Calculated properties

Q: What does rev-vdW-DF2 give for HfHN adsorbed on HfN(100) exposing both Hf and N atoms (remark: the program warned about an electronic state)?
A: The minimum bond length from adsorbed-species hafnium to surface nitrogen is 2.11 angstrom, the shortest bond between an Hf atom of the adsorbate and an Hf atom of the surface is 2.99 angstrom, the minimum bond length from adsorbed-species hydrogen to surface hafnium is 1.97 angstrom, the minimum bond length from adsorbed-species nitrogen to surface hafnium is 1.96 angstrom, the hafnium–hydrogen bond length in the adsorbate is 2.15 angstrom and the hafnium–nitrogen bond length in the adsorbate is 1.92 angstrom.

Task: estimate the r2SCAN+rVV10 result for HfCp(NMe2)3 adsorbed on bare TiN(100) (adsorbed without dissociation, 0.86/nm²).
Answer: min. d(Hf–N), adsorbate Hf to surface N 2.31 angstrom, min. d(N–Ti), adsorbate N to surface Ti 2.27 angstrom, largest Hf-N bond length change upon adsorption 0.255 angstrom, largest Hf-C bond length change upon adsorption 0.137 angstrom and largest C-N bond length change upon adsorption 0.023 angstrom